DFT results

## ilmenite-type TiSnO<sub>3</sub>(0001) surface
r2SCAN+rVV10 results
IP: 4.93 eV

## V<sub>8</sub>Sn(10-10) surface (R-3, no. 148)
PBEsol results
WF: 4.67 eV

## Sc<sub>2</sub>In<sub>4</sub>O<sub>9</sub>(01-12) surface (P-3c1, no. 165)
r2SCAN results
IP: 6.02 eV

## alpha-TiNBr (Pmmn)
HSE06+D3 results
ΔH<sub>f</sub>: -1.53 eV atom⁻¹

## A15 Mo3Si (Pm-3n)
r2SCAN results
ΔH<sub>f</sub>: -0.33 eV atom⁻¹
experiment: formation enthalpy -113 kJ/mol

## KScTe<sub>2</sub> (R-3m, no. 166)
HSE06 results
ΔH<sub>f</sub>: -1.45 eV atom⁻¹

## Sr3Ge2As4 (P21/c)
HSE06 results
min[E<sub>CB2</sub>(k) − E<sub>CB1</sub>(k)] for k near the CBM (HSE06, up to 5 eV): 0.00 eV

## BiScO3 (C2/c), temperature: 300, mass of: Bi, mass: 88.9
Boltzmann equation in r2SCAN, with Bi's mass set to 88.9 results
relative coherence contribution to the lattice thermal conductivity at room temperature (BTE, r2SCAN, one element's mass changed): 18.01 %
4-phonon to total scattering rate ratio τ<sub>4ph</sub>⁻¹/τ<sub>tot</sub>⁻¹ for heat-carrying modes with one element's mass rescaled (phonon BTE, r2SCAN, 300 K): 14.1 %
κ-weighted median phonon MFP at room temperature with mass substitution on one element (Boltzmann transport, r2SCAN meta-GGA): 18.4 nm
lattice thermal conductivity along the a axis at room temperature from the Boltzmann transport equation in r2SCAN with the atomic mass of one element changed: 3.27 W/m·K
phonon thermal conductivity along the b axis at room temperature from r²SCAN Boltzmann transport calculations with the mass of one atomic species modified: 2.81 W/m·K
lattice thermal conductivity along the c axis at room temperature (BTE, r2SCAN, one element's mass modified): 2.81 W/m·K

## Ir2InB2 (Cmmm), (061) surface
r2SCAN results
remark: perhaps lowered by a distortion
E<sub>surf</sub>: 0.00 J m⁻²

## La3As2Te (P-3m1)
r2SCAN results
elastic shear modulus: 38 GPa
Young's modulus (Y): 95 GPa

## MgCd<sub>2</sub>O<sub>3</sub> (Cmc2<sub>1</sub>, no. 36)
derived from HSE06 and from r2SCAN's bands fitted to HSE06's (with spin-orbit coupling) results
computed electronic band gap E<sub>g</sub> with SOC included: 2.25 eV

## CuInSeS (Cc, no. 9), temperature: 300
HSE06 results
lattice contribution to the thermal conductivity at room temperature, maximum over all directions (Boltzmann transport, HSE06): 6.75 W/m·K
isotropic average of κ<sub>l</sub> at room temperature in the absence of isotopic disorder (HSE06 Boltzmann transport calculation): 6.05 W/m·K
four-phonon scattering fraction for heat-carrying phonons at room temperature (BTE, HSE06): 17.2 %
mean free path above which phonons carry half of the heat at room temperature (Boltzmann transport, HSE06): 255.8 nm
BTE-calculated a-axis lattice thermal conductivity κ<sub>L</sub> at room temperature at the HSE06 level: 5.78 W/m·K
lattice contribution to the thermal conductivity along b at room temperature (Boltzmann transport, HSE06 hybrid functional): 5.59 W/m·K

## Os<sub>2</sub>Al<sub>3</sub> (I4/mmm, no. 139)
the Boltzmann equation for a metal (on r2SCAN's electron-phonon coupling, with PBEsol's spin-orbit correction) results
electronic mean free path ℓ at room temperature from r²SCAN, with any spin–orbit coupling correction included: 8.1 nm
ρ<sub>ph</sub>(300 K) from r2SCAN with any SOC correction: 22.05 micro-ohm cm
300 K resistivity of 8-nm-wide square nanowires from r2SCAN, corrected for spin-orbit interaction where applicable: 29.7 micro-ohm cm
Drude relaxation time at room temperature (r2SCAN, with any spin-orbit correction): 15.4 fs
resistivity anisotropy ρ<sub>max</sub>/ρ<sub>min</sub> (r2SCAN, with any spin-orbit correction): 3.91
phonon-limited resistivity at room temperature along the most conductive direction (r2SCAN, with any spin-orbit correction): 16.58 micro-ohm cm

## Sr<sub>2</sub>Fe<sub>3</sub>Sb(PO<sub>4</sub>)<sub>6</sub> (R3, no. 146)
r2SCAN+rVV10 results
¹²¹Sb Mössbauer quadrupole coupling: 0.74 mm/s

## La3Bi2Te (Immm)
r2SCAN, for the best-conducting or the mean polarisation results
energy of the lowest-lying plasmon mode for the most conducting or the mean polarization: 0.95 eV

## LaY<sub>5</sub>Cu<sub>4</sub>(001) surface (P4/mmm, no. 123)
r2SCAN results
E<sub>surf</sub>: 0.86 J m⁻²

## ordered Sr<sub>0.75</sub>Ca<sub>0.25</sub>Si<sub>2</sub>(11-20) surface (R32, no. 155)
r2SCAN results
E<sub>surf</sub>: 0.84 J m⁻²

## Nb<sub>3</sub>Al<sub>2</sub>N (P4<sub>1</sub>32, no. 213)
r2SCAN results
absolute ratio of negative- to positive-Grüneisen mode contributions to thermal expansion at room temperature, calculated with r²SCAN: 0.00 %
r2SCAN full-QHA average linear CTE at room temperature: 6.9 ×10⁻⁶ K⁻¹

## germanium disulfide (P4<sub>2</sub>/nmc, no. 137)
r2SCAN+rVV10 results
bulk elastic modulus: 35 GPa
experiment: GeS2 (amorphous): bulk modulus 13.5 GPa

## ordered Mg<sub>0.75</sub>Zn<sub>0.25</sub>O (I4/mmm, no. 139)
r2SCAN+rVV10 results
net magnetization: 0.00 μB per atom

## LiCaAl<sub>3</sub>N<sub>4</sub> (I4<sub>1</sub>/a, no. 88)
Boltzmann equation in r2SCAN results
coherence fraction κ<sub>C</sub>/(κ<sub>P</sub> + κ<sub>C</sub>) at room temperature from r2SCAN BTE calculations: 23.68 %
highest-to-lowest directional ratio of lattice thermal conductivity κ<sub>l</sub> at room temperature obtained by solving the BTE with r2SCAN force constants: 1.41
minimum principal component of κ<sub>ph</sub>(300 K) from the BTE at the r²SCAN level: 3.66 W/m·K
mean relative spectral width of the phonon modes at room temperature from Boltzmann transport theory at the r²SCAN level: 1.76 %
κ<sub>l</sub>,avg (300 K, phonon BTE, r2SCAN): 4.16 W/m·K
isotropically averaged lattice contribution to the thermal conductivity for a crystallite size of 20 nm at room temperature (DFT, r2SCAN): 2.58 W/m·K

## AgSn4 (Ccce)
r2SCAN, with independent particles results
extinction coefficient κ of the film at a wavelength of 193 nm: 1.88
n<sub>film</sub>(193 nm): 0.53

## Ti<sub>5</sub>CuBi<sub>3</sub>(0001) surface (P6<sub>3</sub>/mcm, no. 193)
r2SCAN results
WF: 3.48 eV

## copper vanadium selenide (P-43m, no. 215)
phonons at Γ and the response to a field (r2SCAN+rVV10) results
low-frequency dielectric constant used as input to AMSET: 8.4
effective polar phonon energy: 24 meV

## zinc blende gallium nitride (F-43m, no. 216)
r2SCAN with the gap of HSE06, with independent particles results
extinction coefficient κ of the film at a wavelength of 193 nm: 0.44
n<sub>film</sub>(193 nm): 2.71

## Ni<sub>2</sub>FeSbO<sub>6</sub> (R3, no. 146)
r2SCAN+U results
MFP above which phonons contribute half of κ<sub>L</sub> at room temperature from the Boltzmann transport equation with r²SCAN+U: 77.2 nm
r2SCAN+U BTE 4ph share of heat-carrying phonon scattering at room temperature: 2.8 %

## Ba<sub>2</sub>ZnAs<sub>2</sub> (Ibam, no. 72)
phonons at Γ and the response to a field (r2SCAN) results
low-frequency dielectric constant used as input to AMSET: 20.5
effective polar phonon energy: 20 meV

## LiNb<sub>2</sub>O<sub>5</sub> (P1, no. 1)
r2SCAN results
net magnetization: 0.00 μB per atom

## CaCoN (P4<sub>2</sub>/mmc, no. 131)
r2SCAN+DMFT at 600 K with a fixed double counting, paramagnetic, with an assumed rate for phonons results
DMFT resistivity at 600 K: 100 micro-ohm cm
paramagnetic-state thermoelectric power at 600 K from dynamical mean-field theory: 5 uV/K

## ordered Mg<sub>0.8</sub>Cd<sub>0.2</sub>S (R3m, no. 160)
r2SCAN+rVV10 results
net magnetization: 0.00 μB per atom

## Zr<sub>2</sub>TaC<sub>2</sub> (P-3m1, no. 164)
PBEsol results
ω<sub>log</sub>: 20.9 meV
intrinsic London penetration depth: 57 nm
clean-limit coherence length: 2309 nm
λ⟨ω²⟩: 452 meV²

## La<sub>3</sub>ScO<sub>6</sub> (Ia-3, no. 206)
r2SCAN results
elastic shear modulus: 46 GPa
Young's modulus (Y): 124 GPa